OH-terminated α-cristobalite SiO2(101) with 4.9 single Si-OH groups per nm², band of the Si-O stretch of OH bonded to Hf and Si (one mode per cell) at the reacting site after the step Hf-O-H* + Zr(NMe2)4 → Hf-O-Zr(NMe2)3* + HNMe2 (earlier: HfCl4 binds at O-H and loses Cl as HCl, then H2O replaces the grafted group's Cl with OH, releasing HCl (three times)), A_cell = 1.6 nm² / r2SCAN+rVV10 (remark: the product may have lower forms) / mean length of the stretching bonds: 1.664 Å / Cartesian force constant between the bond's two atoms (along the bond): 20.1 eV/Å²